First-principles data

1. BaCaZnSe3 in Cmcm, lanthanum dopant on a calcium site (La_Ca), 1 in 6: r2SCAN+D3(BJ)-ATM theoretical widest gap near the Fermi level 2.200 eV, theoretical gap between filled and empty levels 0.000 eV